DFT results

Q: What does PBEsol give for an orthorhombic SnSiO4(100) slab (Pmn2_1, orthorhombic) (4.4 Å thick layer)?
A: The mean distance to the nearest neighbour is 1.738 Å, the distance between the film's outermost nuclei is 4.622 Å and the shortest distance between two atoms is 1.549 Å.